Simulation summary

| formula | space group | system | method | remark | net spin magnetisation per cell [Bohr magnetons] | maximum spin magnetic moment on a single atom [Bohr magnetons] |
|---|---|---|---|---|---|---|
| GdNbO₄ | C2/c | F at the O position (3-fold site), 1/16 substitution | r2SCAN | - | 27 | 6.744 |
| Mg₂FeTaO₆ | R3 | Cl at the O position (site 1 of 2), 16.7% Cl doping | r2SCAN | not the ground state | 4 | 3.429 |
| Li₄NCl | C2/m | Co at the Li position (6-fold site), at a (101̄0) biaxial strain of -1.5% (ordered structure's axes), site fraction 1/16 | PBEsol | - | 2 | 1.606 |
| KSrBrI2 | Cmcm | S substituting for Br, 25% S | PBEsol | - | 1 | 0.680 |